First-principles data

At the r2SCAN+rVV10 level, CoCp2 adsorbed on Si(111), with one Cl on each top Si atom (not dissociated, surface concentration 0.87E14 cm-2) (remark: the gap nearly closes, so it's sensitive to the cell and method) shows a shortest nonbonded distance from adsorbate H to surface Cl of 2.81 Å, a largest change in Co-C bond length on adsorption of -0.068 Å and a largest change in C-C bond length on adsorption of 0.025 Å.